r2SCAN run on copper [Fm-3m], ordered substitutional alloy with Cd occupying 1/16 of the Cu sites, neutral Im-3m Cu15Cd cell (remark: good to about 1 Å³) finished: ΔV per Cd atom vs. the undoped host = 8.6 Å³